- monoclinic Hf₂Se₃Te₃W [Cm], pressurized to 4 GPa: HISS calculated VBM–CBM gap 0.00 eV
- orthorhombic La₂Ni₃ [Cmce], +2% [001] uniaxial strain, lateral dimensions fixed: DFT (r2SCAN) calculated VBM–CBM gap 0.00 eV